First-principles data

## GaN(0001), with NH2 on three in four of the top Ga atoms and NH3 on the rest, after replacing 1.0 NH2 per nm² by F, 1.05 nm² cell
r2SCAN+rVV10 results
remark: the polar slab has an unscreened field
N_broken (back bonds, per cell): 0.0

## ZnF2 (110) with one ZnF2 unit added, reaction Zn(hfac)* + F* → ZnF(hfac)(g) at the added Zn atom (originally bonded to 5 F), 1.65 nm² cell
r2SCAN+rVV10 results
remark: not checked against measurements
desorption energy of the etching product: 3.01 eV

## monoclinic ZrO2 (P21/c), interstitial Au
HSE06 results
remark: a further charge may be stable; a lower state may be missing; the carriers may be the host's own; a charge may not be stable; this method missed its lab check
lowest value of q among the stable charge states: -1 e

## NiAl (Pm-3m), cleavage on the (100) plane, cut between atomic planes 1.43 Å apart, with Ni outermost on one side and Al on the other
r2SCAN results
remark: r2SCAN probably overstates the clean faces' magnetism
cleavage stress σ at an opening of 1.05 Å (unrelaxed): 27.0 GPa
cleavage stress σ at an opening of 1.4 Å (unrelaxed): 21.6 GPa
cleavage stress σ at an opening of 1.9 Å (unrelaxed): 14.3 GPa
cleavage stress σ at an opening of 2.6 Å (unrelaxed): 6.30 GPa
cleavage stress σ at an opening of 3.6 Å (unrelaxed): 1.77 GPa

## gaseous Co(NO), name: nitrosylcobalt
ωB97M-V//ωB97X-D3(BJ) results
remark: a ground state's spin is unsure; spin-contaminated; lacks the spin-orbit correction; a species has a lower electronic state than the one used
energy of the optimised anion relative to the vertically formed anion: -0.62 eV

## gas-phase dissociative electron attachment e⁻ + NHiPr → MeCH=NH + CH3⁻, parent molecule: isopropylaminyl radical
ωB97M-V//ωB97X-D3(BJ) results
remark: not checked against measurements
0 K thermochemical threshold energy: 0.65 eV

## bare W(110), reaction Hf(NMe2)4 → C8H23HfN4* + H* (by C-H scission; Hf(NMe2)4 = tetrakis(dimethylamido)hafnium) at a full inhibitor layer of hexamethyldisilazane (bound by SiMe3(NHSiMe3) → Si2C6H18N* + ½ H2; 2.0 per nm²), 1.48 nm² cell, gas at 10 Pa
transition-state theory on rev-vdW-DF2//r2SCAN+rVV10 results
remark: not checked against measurements; an unconfirmed saddle; the inhibitors move aside, over an unknown barrier; with estimated vibrations
log10(k/s⁻¹) from the adsorbed state at 250 °C: -3.1

## Ge-H bond oxidation by H2O2 in water (SiGe cluster model GeH(SiH3)2-H), 3 further explicit waters, etchant at 1 mol/L, one-step oxidation
PBE0-D3(BJ)/SMD//B3LYP-D4 results
remark: this method missed its lab check; B3LYP-D4 and ωB97M-V disagree, so the saddle may be misplaced; ωB97M-V's barriers for Ge and SiGe are far above those from measured etch rates
overall free-energy barrier ΔG‡ (25 °C, largest climb from the reactants or any earlier minimum): 126.6 kJ mol⁻¹
log10 of the Eyring rate constant per bond (s⁻¹) at 25 °C and 1 M etchant: -9.4

## gaseous Fe(CO)3(CNMe), name: tricarbonyl(methyl isocyanide)iron
ωB97M-V//ωB97X-D3(BJ) results
contribution of iron 3d atomic orbitals to the molecular orbital holding the excess electron in the relaxed anion: 39 %
contribution of carbon 2p atomic orbitals to the molecular orbital holding the excess electron in the relaxed anion: 35 %
contribution of nitrogen 2p atomic orbitals to the molecular orbital holding the excess electron in the relaxed anion: 10 %
contribution of oxygen 2p atomic orbitals to the molecular orbital holding the excess electron in the relaxed anion: 6 %
RMS radius of the excess-electron orbital in the relaxed anion: 1.9 Å

## the reaction MoO2Cl2* → MoO2Cl* + Cl* on Si-terminated hexagonal MoSi2(10-11)
optB88-vdW//rev-vdW-DF2 results
remark: this method puts whole depositions too far uphill
ΔE_rxn (species adsorbed separately): -0.52 eV

## low-density amorphous InGaZnO4 (4.75 g/cm³), In atom (with a share of the trapped electrons; neighbours O at 2.27, 2.27, 2.29 and 2.40 Å; nearest metal Zn at 2.68 Å; 1.6 Å from the defect) at an O vacancy (charge 0; the missing O was bonded to 1 In and 3 Zn; nearest metals Zn at 1.6 Å, In at 1.6 Å, Zn at 2.3 Å, Zn at 3.0 Å and Zn at 3.1 Å)
LAK on r2SCAN geometries results
remark: such values missed their lab check, which had only other elements; a learned potential made the glass; includes a lasting rearrangement of the glass
¹¹⁵In C_Q: -210 MHz
asymmetry parameter of the nuclear quadrupole interaction: 0.24

## reaction CF3CH2OH(g) + e⁻ → CF3CHOH(g) + H⁻(g), parent molecule: 2,2,2-trifluoroethanol
ωB97M-V//ωB97X-D3(BJ) results
remark: not checked against measurements
0 K thermochemical threshold energy: 3.28 eV

## fcc Rh(111)/FeB-type TiSi(010) interface, listed from the bottom up, matched at 15:3 surface cells, strained by up to 1.9%, each crystal's close-packed rows turned from the last one's by 8°
r2SCAN + Landauer transport results
remark: this method missed its lab check on sharp joins of pure metals; an idealized interface; it has moments that may be an artifact; a lower structure may exist
area-specific resistance: 4.45 fΩ m²
⟨R⟩ for electrons impinging from the bottom Rh lead: 93.1 %
average electron reflection probability on incidence from the upper TiSi: 41.1 %
specific Landauer conductance (per unit area): 0.1508 ×10¹⁵ S/m²

## Ge–O bond cleavage in Ge(GeH3)3–OH (germanium cluster model) by H3PO4 in aqueous solution, 3 further explicit waters, etchant at 1 mol/L, associative path
ωB97M-V/C-PCM//B3LYP-D4 results
remark: this method missed its lab check; the change with temperature is unreliable; rough, as its top isn't a saddle
log10 of the Eyring rate constant per bond (s⁻¹) at 80 °C and 1 M etchant: 0.9
log10 of the Eyring rate constant per bond (s⁻¹) at 160 °C and 1 M etchant: 1.3

## α-cristobalite SiO2(101) with 4.9 single silanols per nm², Si atom (in C4H11O3Si; bonded to 3 O, and to O of the surface) of the adsorbed product of the step O-Si(OEt)3* + H2O → O-Si(OH)(OEt)2* + EtOH (earlier: Si(OEt)4 binds at O-H and loses OEt as EtOH), coverage 0.61 per nm²
r2SCAN ΔSCF on r2SCAN+rVV10 geometries results
remark: not checked against measurements; the product may have lower forms
core-level Si 2p3/2 binding-energy shift (relative to Si bonded to 4 O in gaseous Si(OEt)4): 0.94 eV
initial-state part of the Si 2p3/2 shift (relative to Si bonded to 4 O in gaseous Si(OEt)4): 1.40 eV
final-state (screening) part of the Si 2p3/2 shift (relative to Si bonded to 4 O in gaseous Si(OEt)4): -0.46 eV

## gas-phase dissociative electron attachment e⁻ + Co(OMe) → Co + OCH3⁻
ωB97M-V//ωB97X-D3(BJ) results
remark: not checked against measurements; a ground state's spin is unsure; spin-contaminated
0 K thermochemical threshold energy: 1.63 eV

## clean Pt(111), one impact of a neutral 6.8 eV Xe atom, incident at 45° from the normal, on a line that passes 1.63 Å from Pt at the top and 1.95 Å from Pt at the top, slab at 0 K, depths below the host's highest atom, negative above it
r2SCAN molecular dynamics results
remark: one trajectory, not a mean
depth coordinate of the projectile at time 132.3 fs: -1.78 Å
depth coordinate of the projectile at time 189.7 fs: -2.07 Å
depth coordinate of the projectile at time 244.4 fs: -2.84 Å
depth coordinate of the projectile at time 298.7 fs: -3.64 Å
depth coordinate of the projectile at time 353.4 fs: -4.44 Å

## rutile TiO2 with 2 Ti replaced by In and 2 by Sb in a supercell of 8 formula units, lowest arrangement found, stress-free, space group C2/m
r2SCAN+rVV10 results
remark: not checked against measurements
normalized projection of the VBM onto O atoms: 1
Ti weight at the conduction band minimum (CBM): 0.70
O weight at the conduction band minimum (CBM): 0.12
In weight at the conduction band minimum (CBM): 0.09
Sb weight at the conduction band minimum (CBM): 0.09

## a rearranged form of bare β-Ga2O3(010), after adsorbing 7.3 HF per nm², 1.37 nm² cell
r2SCAN+rVV10 results
remark: a rebuilt layer, which a real surface needn't reach; from a provisional projection
mean ICOHP in the starting surface of the gallium–oxygen back bonds that remain intact, surface Ga subsequently bonded to 1 added F: -4.85 eV
final-state average ICOHP of the unbroken back bonds to O of surface Ga atoms having 1 added F neighbours: -5.41 eV

## NH3 adsorbed on Ir(111) precovered with 1.2 (MeCp) per nm², 1.61 nm² cell
r2SCAN+rVV10//rev-vdW-DF2 results
remark: the same calculation in rev-vdW-DF2 missed its lab check on clean surfaces
adsorption energy ΔE_ads (exothermic negative): -1.24 eV

## gaseous IrI(CO)2, name: dicarbonyliodoiridium
binary-encounter-Bethe (BEB) theory on Hartree-Fock orbitals with an ωB97M-V threshold results
remark: not checked against measurements; Hartree-Fock's electronic state may differ from DFT's
total ionisation cross section σ_ion for 10 eV electrons: 0.167 Å²
total ionisation cross section σ_ion for 12 eV electrons: 1.08 Å²
total ionisation cross section σ_ion for 15 eV electrons: 3.07 Å²
total ionisation cross section σ_ion for 20 eV electrons: 5.97 Å²
total ionisation cross section σ_ion for 30 eV electrons: 10.4 Å²
total ionisation cross section σ_ion for 50 eV electrons: 14.0 Å²

## gaseous HfHCl3
PBE0-D3(BJ) results
central-atom-to-ligand Hf-H distance: 1.811 Å
central-atom-to-ligand Hf-Cl distance: 2.302 Å
intrinsic atomic orbital charge on the central Hf: 1.22 e
q(Hf) of the central atom from Bader analysis: 2.36 e

## platinum monosilicide (PtSi) (#62), free-standing (010) slab, 0.9 nm thick,, 5 atomic layers, 300 K, current along [001]
PBEsol + non-self-consistent spin-orbit coupling on rescaled r2SCAN geometries results
remark: not checked against measurements
ballistic-limit G/W: 2.97 G₀/nm
ballistic conductance per unit area: 0.256 ×10¹⁵ S/m²
bulk-normalized ballistic conductance per area: 0.657
conductivity relative to bulk at the same constant relaxation time: 0.326

## heavily titanium-doped SnO2 (P42/mnm) with 2.08% tin-site substitution (5.7×10²⁰ cm⁻³), periodic array of neutral dopants, at the undoped r2SCAN lattice, no spin-orbit coupling
r2SCAN results
remark: the same calculation in HSE06 missed its lab check
theoretical change in Eg with doping (host-like valence edge to host-like conduction edge): 0.053 eV

## clean Mo(110), C atom (in C4H10AlO; bonded to 3 H and C; 3.7 Å above the adsorbate-free surface's top heavy atom) of reacted AlMe2(OiPr) (split into C4H10AlO (on Mo) and CH3 (on Mo)), coverage 0.89 per nm²
r2SCAN ΔSCF on r2SCAN+rVV10 geometries results
remark: its lab check passed, but had no case like this; other products may be lower
C 1s binding energy (referenced to the Fermi level, calibrated to one measured line): 285.21 eV

## Hf0.5Zr0.5O2:(V,N) in the polar Pca2₁ phase, 12.5% cation-site V and 6.25% anion-site N, stress-free, one quasi-random Hf14Zr14V4O60N4 cell, uniform polarization reversal through the tetragonal structure
PBEsol results
remark: not checked against measurements; the tetragonal structure is distorted
barrier height for polarization switching: 65.7 meV per formula unit
E_reversed − E_initial (dopants fixed in place): 30.5 meV per formula unit
Ps = ΔP/2 along the c axis: 38.6 μC/cm2

## IrSi (Pnma), Ir on Si's site paired with one Si vacancy
r2SCAN + transition-state theory with r2SCAN vibrations results
remark: this method missed its lab check on diffusion in compounds; the perfect crystal would probably distort at 0 K; a lower path may exist; the crystal distorts easily, so it may depend on the cell
log10 of the defect diffusion coefficient along the c axis in cm²/s at 300 °C: -16.4

## electron-induced loss of a singly charged bromine cation from gas-phase TaClBr2 leaving neutral TaClBr and 2 free electrons
B2GP-PLYP-D3(BJ)//ωB97X-D3(BJ) results
remark: not checked against measurements; a ground state's spin is unsure
0 K thermochemical threshold energy: 15.81 eV

## gas-phase reaction Fe(dmap)2 + H2O → Fe(OH)(dmap) + Hdmap, dmap: 1-dimethylamino-2-propoxo
ωB97M-V//PBE0-D3(BJ) results
remark: not checked against measurements; the saddle lies below the separated products; a ground state's spin is unsure; the reactants first form a complex; the barrier from the reactants' complex may be much higher
HTS − ΣH(separated reactants) at 298 K, one step: -31.6 kJ mol⁻¹
ΔG^‡ at 298 K, 1 bar for one step, referenced to isolated reactants: 16 kJ mol⁻¹
ΔG^‡ at 500 K, 1 bar for one step, referenced to isolated reactants: 48 kJ mol⁻¹
ΔG^‡ at 700 K, 1 bar for one step, referenced to isolated reactants: 80 kJ mol⁻¹

## amorphous TiO2 with 4.1 OH per nm², reaction O-[C6H11]* + Ru(EtCp)2 → O-Ru(EtCp)* + [C6H11]EtCp (Ru(EtCp)2 = bis(ethylcyclopentadienyl)ruthenium) at a full inhibitor layer of 3-hexyne (bound by hexyne + H* → C6H11*; 2.7 per nm²), 1.46 nm² cell
r2SCAN+rVV10 results
remark: an unconfirmed saddle; one patch of a glass that a learned potential made
QTAIM charge of the reacting O atom at the transition state: -1.18 e
QTAIM charge of the reacting Ru atom at the transition state: 0.81 e

## clean α-Al2O3(0001) surface, ordered monolayer of the phosphonic acid C6H6F9O3P (R-PO(OH)2 → RPO3H* + H*, R = 1H,1H,2H,2H-perfluorohexyl, H* on a surface anion), 2.04 molecules per nm², 2 per cell
rev-vdW-DF2 results
remark: this kind of calculation missed its lab check; such changes were mostly too negative; protons moved, so the layer isn't quite the equation's product; includes a rearrangement of the surface
change in work function after coating, taken as the vacuum-level step with band bending neglected: 0.30 eV

## a-Al2O3 on a-InGaZn4O7, model's 2 O atoms bonded to two Ga and one Zn in the amorphous InGaZn4O7 in a stack
PBEsol on HSE06 geometries results
remark: atoms' shifts narrowly missed their lab check; one small model of the interface
average initial-state O 1s core-level shift relative to the mean binding energy inside the amorphous InGaZn4O7: -0.33 eV
minimum initial-state ΔBE(O 1s) vs. mean line in the a-InGaZn4O7 interior: -0.66 eV
max. initial-state O 1s BE shift (vs. mean BE inside the a-InGaZn4O7): 0.00 eV